Calculated properties

Rh1 Ru5 V2 in I4/mmm, no. 139 was studied in DFT (r2SCAN) (remark: metallic, and in good metals electrons carry most of the heat), where its Pugh's ratio B/G equals 2.04, its speed of sound (longitudinal) equals 6.70 km/s, its v_t equals 3.65 km/s, its Debye sound velocity v_D equals 4.07 km/s, its Debye temperature θ_D equals 510 K and its amorphous limit of the lattice thermal conductivity equals 1.4 W/m·K.
β-BiFeO3 in Pnma was studied in r2SCAN+U, where its Pugh's ratio B/G equals 2.38, its speed of sound (longitudinal) equals 5.71 km/s, its v_t equals 2.96 km/s, its Debye sound velocity v_D equals 3.32 km/s, its Debye temperature θ_D equals 431 K and its amorphous limit of the lattice thermal conductivity equals 1.2 W/m·K.
Ca1 In9 Ni2 in P6/mmm, no. 191 was studied in DFT (r2SCAN) (remark: metallic, and in good metals electrons carry most of the heat), where its Pugh's ratio B/G equals 4.26, its speed of sound (longitudinal) equals 3.29 km/s, its v_t equals 1.39 km/s, its Debye sound velocity v_D equals 1.57 km/s, its Debye temperature θ_D equals 164 K and its amorphous limit of the lattice thermal conductivity equals 0.41 W/m·K.
YCr2MoO6 in R3 was studied in r2SCAN+U, where its Pugh's ratio B/G equals 2.28, its speed of sound (longitudinal) equals 7.16 km/s, its v_t equals 3.77 km/s, its Debye sound velocity v_D equals 4.21 km/s, its Debye temperature θ_D equals 561 K and its amorphous limit of the lattice thermal conductivity equals 1.6 W/m·K.
F5 Th1 Tl1 in P21/c, no. 14 was studied in DFT (r2SCAN), where its Pugh's ratio B/G equals 2.30, its speed of sound (longitudinal) equals 3.01 km/s, its v_t equals 1.58 km/s, its Debye sound velocity v_D equals 1.77 km/s, its Debye temperature θ_D equals 207 K and its amorphous limit of the lattice thermal conductivity equals 0.53 W/m·K.
Within r2SCAN+rVV10, Mg1 Se4 Sn1 Tl2 in I-42m, no. 121 is found to have a Pugh's ratio B/G of 1.98, a speed of sound (longitudinal) of 2.83 km/s, a v_t of 1.55 km/s, a Debye sound velocity v_D of 1.73 km/s, a Debye temperature θ_D of 171 K and an amorphous limit of the lattice thermal conductivity of 0.36 W/m·K.
Within r2SCAN+rVV10, C11H10N2O2S2 in P-1, no. 2 is found to have a Pugh's ratio B/G of 2.66, a speed of sound (longitudinal) of 3.54 km/s, a v_t of 1.77 km/s, a Debye sound velocity v_D of 1.98 km/s, a Debye temperature θ_D of 274 K and an amorphous limit of the lattice thermal conductivity of 0.85 W/m·K.
Within r2SCAN+rVV10, C10H26O6P2Sn in P-1, no. 2 is found to have a Pugh's ratio B/G of 1.83, a speed of sound (longitudinal) of 3.32 km/s, a v_t of 1.87 km/s, a Debye sound velocity v_D of 2.08 km/s, a Debye temperature θ_D of 297 K and an amorphous limit of the lattice thermal conductivity of 0.91 W/m·K.
Au1 Ga2 Sc1 in Cmcm, no. 63 was studied in DFT (r2SCAN) (remark: metallic, and in good metals electrons carry most of the heat), where its Pugh's ratio B/G equals 2.46, its speed of sound (longitudinal) equals 4.33 km/s, its v_t equals 2.22 km/s, its Debye sound velocity v_D equals 2.49 km/s, its Debye temperature θ_D equals 285 K and its amorphous limit of the lattice thermal conductivity equals 0.72 W/m·K.
Cd2 Hg1 S3 in Cc, no. 9 was studied in r2SCAN+rVV10, where its Pugh's ratio B/G equals 4.15, its speed of sound (longitudinal) equals 3.80 km/s, its v_t equals 1.62 km/s, its Debye sound velocity v_D equals 1.83 km/s, its Debye temperature θ_D equals 186 K and its amorphous limit of the lattice thermal conductivity equals 0.46 W/m·K.
As1 Ga1 Mg1 in C2, no. 5 was studied in DFT (r2SCAN), where its Pugh's ratio B/G equals 1.86, its speed of sound (longitudinal) equals 4.73 km/s, its v_t equals 2.65 km/s, its Debye sound velocity v_D equals 2.95 km/s, its Debye temperature θ_D equals 311 K and its amorphous limit of the lattice thermal conductivity equals 0.70 W/m·K.
Bi1 La2 O5 in C2, no. 5 was studied in DFT (r2SCAN), where its Pugh's ratio B/G equals 2.68, its speed of sound (longitudinal) equals 4.48 km/s, its v_t equals 2.24 km/s, its Debye sound velocity v_D equals 2.51 km/s, its Debye temperature θ_D equals 291 K and its amorphous limit of the lattice thermal conductivity equals 0.76 W/m·K.
cubic Na3SbSe4 was studied in r2SCAN+rVV10, where its Pugh's ratio B/G equals 3.75, its speed of sound (longitudinal) equals 2.82 km/s, its v_t equals 1.25 km/s, its Debye sound velocity v_D equals 1.41 km/s, its Debye temperature θ_D equals 143 K and its amorphous limit of the lattice thermal conductivity equals 0.34 W/m·K.
Ca5 Ge2 Si1 in I4/mcm, no. 140 was studied in DFT (r2SCAN) (remark: metallic, and in good metals electrons carry most of the heat), where its Pugh's ratio B/G equals 1.38, its speed of sound (longitudinal) equals 5.40 km/s, its v_t equals 3.28 km/s, its Debye sound velocity v_D equals 3.62 km/s, its Debye temperature θ_D equals 359 K and its amorphous limit of the lattice thermal conductivity equals 0.73 W/m·K.
Ag1 La2 Pt4 Si3 in P-4m2, no. 115 was studied in DFT (r2SCAN) (remark: metallic, and in good metals electrons carry most of the heat), where its Pugh's ratio B/G equals 4.56, its speed of sound (longitudinal) equals 4.13 km/s, its v_t equals 1.70 km/s, its Debye sound velocity v_D equals 1.93 km/s, its Debye temperature θ_D equals 215 K and its amorphous limit of the lattice thermal conductivity equals 0.59 W/m·K.
Within DFT (r2SCAN), Ca1 Mg3 Rh4 in P4/mmm, no. 123 (remark: metallic, and in good metals electrons carry most of the heat) is found to have a Pugh's ratio B/G of 2.04, a speed of sound (longitudinal) of 5.12 km/s, a v_t of 2.79 km/s, a Debye sound velocity v_D of 3.11 km/s, a Debye temperature θ_D of 368 K and an amorphous limit of the lattice thermal conductivity of 0.94 W/m·K.